DFT-HSE06 predicts that In on P's site in zinc-blende InP (space group F-43m) (charge 0, spin 1, about C3v symmetry, nucleus: In with 3 P at 2.56 to 2.57 Å and 1 In at 2.65 Å, 2.65 Å from the atom with the most spin) (remark: the isotropic part lacks core polarization) has a ¹¹⁵In hyperfine A-tensor eigenvalue with the smallest absolute value of -121 MHz, a ¹¹⁵In A-tensor principal component (middle in magnitude) of -121 MHz and a principal ¹¹⁵In hyperfine coupling constant of largest magnitude of -125 MHz.
rev-vdW-DF2 gives the band of the antisymmetric C-H stretch of CH2 bonded to C and Ru (2 modes per cell) at the reacting site after the step Ru(dmbd)(CO)3 → Ru(dmbd)(CO)2* + CO* (dmbd = 2,3-dimethylbutadiene) on bare W(110) (1.1 nm² cell) (remark: not checked against measurements; the product may have lower forms) an IR intensity per cell with the field normal to the surface of 0.4 km/mol.
PBEsol (partly with r2SCAN force constants) + T-matrix and Boltzmann transport gives a Pb atom occupying a Mg lattice site (PbMg) in rock-salt MgO (q = +2, n_def = 1 × 10²⁰ cm⁻³, no scattering by free carriers) (remark: the same calculation in r2SCAN missed its lab check on dopants that give free carriers; the defect's scattering is probably a little low) a mean defect-induced phonon scattering rate at 2 THz of 10 ns⁻¹, a mean defect-induced phonon scattering rate at 3 THz of 200 ns⁻¹, a mean defect-induced phonon scattering rate at 4 THz of 370 ns⁻¹, a mean defect-induced phonon scattering rate at 6 THz of 87 ns⁻¹, a mean defect-induced phonon scattering rate at 8 THz of 94 ns⁻¹ and a mean defect-induced phonon scattering rate at 12 THz of 220 ns⁻¹.
DFT-PBEsol predicts that the band of the O-H stretch of OH bonded to Si (one mode per cell) at the reacting site after the step Hf-O-H* + TiCl4 → Hf-O-TiCl3* + HCl (earlier: HfCl4 binds at O-H and loses Cl as HCl, then H2O replaces the grafted group's Cl with OH, releasing HCl (three times)) on alpha-cristobalite SiO2 (101) surface carrying 4.9 × 10¹⁴ single silanols/cm² (computational cell 1.6 nm² in area) (remark: such values missed their lab check in r2SCAN+rVV10; the product may have lower forms) has a harm. freq. of 3649 1/cm.
r2SCAN+rVV10 predicts that the reaction O-ZnMe* + H2O → O-Zn(OH)* + CH4 (co-reactant's ligand exchange; following O-H* + ZnMe2 → O-ZnMe* + CH4; the grafted Zn is bonded to one O and one OH of the surface) on hydroxylated (110) face of rutile SnO2 with 4.7 terminal OH and 4.7 bridging OH per nm² (slab model with a 1.29 nm² lateral cell) (remark: not checked against measurements; sensitive to the slab's thickness) has an adsorption energy before reaction (negative if bound) of -0.91 eV and an energy of reaction from isolated reactants to isolated products, at the best site identified of -0.52 eV.
r2SCAN+rVV10//rev-vdW-DF2 gives the elementary step CH3CH(CH3)OH* → CH3CH(CH3)O* + H* on CH2CHCH2-covered Ru(0001) with 2.9 preadsorbed CH2CHCH2 per nm² (slab area 1.02 × 10⁻¹⁴ cm² per cell) (remark: the same calculation in rev-vdW-DF2 missed its lab check on clean surfaces' barriers) an activation energy from the adsorbed reactant of 0.48 eV.
RPBE//rev-vdW-DF2 predicts that AlH(Me-amd) adsorbed on Al-terminated Ni2Al3(10-11) (Me-amd: N,N'-dimethylacetamidinate) (remark: the same calculation in rev-vdW-DF2 missed its lab check) has a formation energy ΔE_f with respect to solid aluminum and gaseous CH4, NH3 and H2 of 3.86 eV.
r2SCAN+rVV10 on rev-vdW-DF2 geometries gives an ordered monolayer of the sulfonic acid C6H6O3S (R-SO3H → RSO3* + H*, R = phenyl, H* on a surface anion) on clean RuO2(110) surface (1-molecule cell, 2.55 molecules/nm²) (remark: not checked against measurements; r2SCAN+rVV10's magnetism here may be an artefact; without spin, though the layer may be magnetic) a ΔE_rxn per molecule (vs uncoated surface + gas, negative if favourable) of -3.67 eV.
optB88-vdW//rev-vdW-DF2 predicts that the reaction SiH2Cl2* → SiH2Cl* + Cl* on Ni/Si-terminated NiSi(111) precovered with 1.3 iPr-amd per nm² (1.54 nm² cell, iPr-amd: N,N'-diisopropylacetamidinate) (remark: the same calculation in rev-vdW-DF2 missed its lab check on clean surfaces' barriers; the clean surface's cell may differ in width; the clean surface's value is doubtful; it binds differently on the clean surface) has a change in transition-state energy from the clean surface, with both energies relative to the gas of 0.00 eV.
TASK on r2SCAN geometries predicts that BAs:O (F-43m, [O] = 2.3×10²¹ cm⁻³, 6.25% of the As sublattice) (periodic doping, neutral dopants in a C_2v configuration, cell held at the pristine r2SCAN size and shape, no spin-orbit interaction) (remark: not checked against measurements; the valence band edge is ill-defined) has a calculated average energy above E_v of the dopant-induced gap band in the minority-spin channel of 1.43 eV, a calculated lower edge of the minority-spin impurity band in the gap relative to the VBM of 1.07 eV, a calculated top of the spin-down (minority) in-gap impurity band, referenced to the valence band top of 1.70 eV, an occupancy of the minority-spin in-gap impurity band of 0.0 %, a proportion of the impurity-induced minority-spin gap states residing on oxygen of 4 % and a degree of localisation of the minority-spin in-gap impurity band on the atoms neighbouring O of 41 %.
DFT-HSE06 gives a Nb atom occupying a Hf lattice site next to a Zr atom occupying a Hf lattice site (NbHf–ZrHf) in monoclinic HfO2 (space group P2_1/c, No. 14) (charge 0, spin 1/2, about C1 symmetry, nucleus: Hf with 7 O at 2.05 to 2.24 Å, 3.39 Å from the atom with the most spin) (remark: hardly checked against measurements for such a metal; the isotropic part lacks core polarization) a principal component of A(¹⁷⁷Hf) with the smallest absolute value of 5.19 MHz, an intermediate-magnitude principal value of the ¹⁷⁷Hf hyperfine tensor of 5.89 MHz and a principal component of A(¹⁷⁷Hf) with the largest absolute value of 7.00 MHz.
harmonic transition-state theory on optB88-vdW//rev-vdW-DF2 gives the decomposition of adsorbed HI to H and I adatoms on Si-terminated tetragonal-phase WSi2(112) already carrying 4.8 Cl adatoms per square nanometer (slab area 1.24 × 10⁻¹⁴ cm² per cell) (remark: the same calculation in rev-vdW-DF2 missed its lab check on clean surfaces' barriers) a log₁₀ of the forward rate constant k_f (s⁻¹) at 200 °C of 8.8, a log₁₀ of the forward rate constant k_f (s⁻¹) at 300 °C of 9.4 and a log₁₀ of the forward rate constant k_f (s⁻¹) at 400 °C of 9.8.
r2SCAN on r2SCAN+rVV10 geometries predicts that a C atom (in a molecule with no bond to the surface; bonded to H, 2 C and Ru; one of 8 alike) of intact adsorbed Ru(EtCp)2 on NH2- and NH-covered beta-phase Si3N4(0001) (6.0 and 6.0 per nm², respectively) (at a coverage of 0.67/nm²) has a net Bader charge of the carbon atom in the ground state of -0.10 e, a Bader charge of C with the core hole (hole charge included) of -1.22 e, a gain in QTAIM electron population of the adsorbate due to the core hole (exaggerates the charge transfer) of 0.05 and a full span of initial-state C 1s XPS shifts within the set of like atoms (highest − lowest) of 0.17 eV.
r2SCAN+rVV10 predicts that the reaction C=C + HBr → C(Br)-CH of one molecule with one C=C bond in hydrogenated amorphous carbon (a-C:H) with 36% H (modelled as C96H54) (at one 1.34 Å bond picked as typical, with the attacked C bonded to 1 H and 2 C, and the double bond's other C to 3 C at angles of 113° and 127° to the bond, at the transition state) (remark: the glass is a bond-switching model; the highest of 2 saddles) has an imaginary normal-mode frequency with the remainder of the glass matrix immobilized of 141 1/cm, a distance from the attacked C to the double bond's other C of 1.44 Å, a separation between the C under attack and the incoming molecule's Br of 2.79 Å, an internuclear distance r from the transferred H to the Br of the attacking molecule of 2.19 Å and a distance from the double bond's other C to the transferred H of 1.12 Å.
ωB97M-V/SMD//B3LYP-D4 with no outer waters predicts that aqueous [GeF(OH)5]²⁻ + 2 H⁺ + 2 e⁻ → [GeOF(OH)]²⁻ + 3 H2O (remark: this method missed its lab check; the method's mean absolute error on like measurements is 0.49 V) has a standard reduction potential vs. SHE of -0.42 V.
transition-state theory with Eckart tunneling on ωB97M-V//ωB97X-D3(BJ) predicts that the oxidative addition reaction RhCl(CO)2 + H2S → RhH(SH)Cl(CO)2 in the gas phase (remark: this method missed its lab check on rates; overstated, as the saddle lies below the reactants; may be far slower at low pressure) has a base-10 logarithm of the high-pressure-limit probability of reaction per collision at 100 °C of -1.3, a base-10 logarithm of the high-pressure-limit probability of reaction per collision at 200 °C of -2.0, a base-10 logarithm of the high-pressure-limit probability of reaction per collision at 300 °C of -2.4 and a base-10 logarithm of the high-pressure-limit probability of reaction per collision at 400 °C of -2.7.
rev-vdW-DF2 predicts that an ordered monolayer of the alcohol C12H26O (R-OH → RO* + ½ H2, R = dodecyl) on bare Ir(111) surface (2-molecule cell, 4.49 molecules/nm²) (remark: this kind of calculation missed its lab check; such tilts were far too large) has an avg. tail tilt vs. surface normal of 38 degrees.
B2GP-PLYP-D3(BJ)//ωB97X-D3(BJ) predicts that the gas-phase dissociative ionization e⁻ + PdCl2(cod) → PdCl(cod) + Cl⁺ + 2 e⁻ (cod: 1,5-cyclooctadiene) (remark: not checked against measurements) has a thermochemical reaction threshold ΔE(0 K) of 15.91 eV.
DFT-PBEsol gives randomly located silicon vacancy defects (V_Si) in Ni2Si (space group Pnma, No. 62) (12.0 per 100 lattice sites, i.e. 36% of the Si sublattice, ferromagnetic initialization) (remark: the lattice partly rebuilt itself on relaxing; not fully relaxed) a DOS at E_F of 0.69 states/(eV atom).
DFT-r2SCAN gives a Ga atom (bonded to 6 O; to 5 O without the defect; 2.45 Å from the defect) at interstitial H (charge +1; as a hydroxyl; nearest metals Ga at 2.4 Å, In at 2.6 Å, In at 2.7 Å, Zn at 2.8 Å and In at 3.0 Å) in amorphous In-Ga-Zn oxide (In:Ga:Zn = 3:1:1) (remark: not checked against measurements; a learned potential made the glass; without the cell's charged background, about 0.2 eV higher per unit of positive charge; with the core hole its sign may differ) an initial-state Ga 1s core-level shift (CLS) from the mean Ga binding energy in the defect-free film of 0.09 eV and a change in the atom's initial-state Ga 1s binding energy on introducing the defect of 0.06 eV.
transition-state theory on r2SCAN+rVV10 gives an isolated P atom on free-standing pristine single-layer 1H-MoS2 (remark: not checked against measurements; the atom probably desorbs more easily than it passes; rough, by a factor of ten or more; no tunnelling) a log_10[k(25 °C)/s⁻¹] for crossing the sheet-penetration barrier from the site where it lands of -41.9, a log10 k₀ (s⁻¹) for barrier crossing through the sheet from the landing site at 25 °C of 11.4, a log_10[k(400 °C)/s⁻¹] for crossing the sheet-penetration barrier from the site where it lands of -12.1 and a log10 k₀ (s⁻¹) for barrier crossing through the sheet from the landing site at 400 °C of 11.5.
DFT-r2SCAN predicts that wurtzite Al0.75Sc0.25N with Si on 6.25% of the cation sites and compensating vacancies on 2.08% of the cation sites ((0001) film at 0% biaxial strain, one quasi-random Al32Sc12Si3N48 cell, uniform polarization reversal through the layered hexagonal structure) (remark: the same calculation in r2SCAN+rVV10 missed its lab check; real films switch at far lower fields) has an intrinsic coercive field for forward switching, from the steepest slope of the energy path of 27.1 MV/cm and an intrinsic E_c from the steepest slope of the path (backward) of 28.6 MV/cm.
rev-vdW-DF2 predicts that a lone Ta ad-atom directly on ZrN(100), with no layer in between (remark: the same calculation in r2SCAN+rVV10 missed its lab check on metal adatoms; the program warned about an electronic state) has a ΔE_ads from the free atom (negative = exothermic) of -4.793 eV.
RPBE//rev-vdW-DF2 predicts that the decomposition of surface-bound H2 to 2 surface-bound hydrogen atoms on Rh(111) already carrying 11.9 F per nm² (slab area 1.01 × 10⁻¹⁴ cm² per cell) (remark: not checked against measurements) has a ΔE of reaction with adsorbates at infinite separation of 0.81 eV.
r2SCAN+rVV10 gives the reaction O-Zr(C5H5)(NMe2)2* + H2O → O-Zr(C5H5)(NMe2)(OH)* + HNMe2 (co-reactant's ligand exchange; following O-H* + ZrCp(NMe2)3 → O-Zr(C5H5)(NMe2)2* + HNMe2; the grafted Zr is bonded to one O of the surface; one surface proton has also moved) on OH-terminated amorphous Ta2O5 (4.7 OH/nm²) (slab model with a 1.27 nm² lateral cell) (remark: this method missed its lab check on barriers; a barrierless path may exist; a lower path may exist; one patch of a glass that a learned potential made; other bonds change too; the starting surface has a lower form) an activation energy of the reverse reaction starting from the adsorbed products of 1.71 eV and an effective energy barrier including the desorption step (largest climb from any state to any later state) of 0.70 eV.
binary-encounter-Bethe (BEB) theory on G0W0 levels//ωB97X-D3(BJ) predicts that gaseous Zr(SiCl3)Cl3 (name: trichloro(trichlorosilyl)zirconium) (remark: not checked against measurements) has a Maxwellian-averaged ionization rate coefficient at an electron temperature of 2 eV of 4.9e-16 m³/s, a Maxwellian-averaged ionization rate coefficient at an electron temperature of 3 eV of 4.8e-15 m³/s, a Maxwellian-averaged ionization rate coefficient at an electron temperature of 5 eV of 3.5e-14 m³/s and a Maxwellian-averaged ionization rate coefficient at an electron temperature of 10 eV of 1.9e-13 m³/s.
r2SCAN+rVV10 gives the reaction La-O + CH3OH → La-OCH3 + H-O of one molecule with one La-O bond in a-LaAlO3 (one 2.37 Å La–O bond selected for low product energy, attacked La with 6 O neighbours, leaving O with 4 La neighbours at 96°, 115° and 138° to the bond) (remark: this method missed its lab check on reaction energies; a learned potential made the glass; other bonds change too; the search is unsure in glasses with a metal; the molecule splits at another bond first; the attacked bond doesn't fully break) a G(products) − G(reactants) at 25 °C with each gas at 1 bar of -0.67 eV, a G(products) − G(reactants) at 400 °C with each gas at 1 bar of 0.10 eV and a G(products) − G(reactants) at 900 °C with each gas at 1 bar of 1.09 eV.
DFT-HSE06 gives a Sr vacancy (VSr) in tetragonal SrTiO3 (space group I4/mcm, No. 140) (μ_tot(q = -1) = 1 μB, μ_tot(q = -2) = 0 μB) (remark: one charge is never the lowest (negative U); depends on the cell's size; may include a distortion of the host itself; such energies were too low in their lab check) a vertical emission energy for recombination of a conduction band electron with the defect in charge state -1 of 1.67 eV and an E_opt (vertical), hole photoionization to the valence band from charge -1 of 1.68 eV.
HSE06 on r2SCAN geometries predicts that interstitial He at the perfect screw dislocation in Ge (space group Fd-3m, No. 227) (Burgers vector 1/2⟨110⟩, line along ⟨110⟩, core structure: glide set, reconstructed with a double period, one defect per 16.1 Å of line) (remark: the same calculation in r2SCAN missed its lab check in Si; the clean core has a lower form, which was corrected for; an electronic state is unsure) has a binding energy to the dislocation in charge state 0 (positive = attractive) of 0.50 eV.
DD-PBE0 on HSE06 geometries predicts that C on O's site next to Ti on Zr's site in monoclinic ZrO2 (space group P21/c) (charge -1, spin 1/2, on the O site with 4 Zr at a mean 2.21 Å, about C1 symmetry, nucleus: Ti with 6 O at 1.91 to 2.42 Å and 1 C at 1.99 Å, part of the defect, 1.99 Å from the atom with the most spin) (remark: transition-metal guests' couplings missed their lab check; this charge is never the stable one; much of the isotropic part may be the PAW potential's error; the orbital term is left out, and may be large) has an isotropic part of the ⁴⁷Ti hyperfine tensor of 1.78 MHz.
r2SCAN ΔSCF predicts that the nearest metal to an H on metal at an O vacancy holding two H (charge 0) in amorphous InGaZnO_x (In/Ga/Zn molar ratio 3/1/2) (remark: not checked against measurements; a learned potential made the glass; some sites include a lasting rearrangement of the glass) has an In 3d ⟨ΔE_b⟩ over 8 In sites (zero at the mean In binding energy of the film without defects) of 0.12 eV, an In 3d BE shift vs. the defect-free film's In mean (lowest of 8 In sites) of -0.19 eV, an In 3d core-level binding energy shift relative to the In average in the defect-free film (maximum over 8 sites where the atom is In) of 0.42 eV, a 1σ scatter in ΔE_B(In 3d) over 8 sites where the atom is In of 0.19 eV, an In 3d XPS binding energy shift from the indium average of the defect-free film, mean of the 3 sites coordinated to 4 O and 1 H of 0.14 eV and an In 3d XPS binding energy shift from the indium average of the defect-free film, mean of the 3 sites coordinated to 5 O and 1 H of 0.15 eV.
PBE0-D3(BJ) on r2SCAN+rVV10 geometries predicts that the reaction Si-O + NH3 → Si-NH2 + H-O of one molecule with one Si-O bond in a-Y2Si2O7 (at one 1.61 Å bond between the attacked Si (bonded to 4 O) and the leaving O (bonded to 1 Si and 2 Y, at 88° and 141° to the bond), selected for its low transition state) (remark: a learned potential made the glass; the highest of 2 saddles; the attacked bond doesn't fully break) has a calculated E_g (Γ point, TS) of 6.52 eV.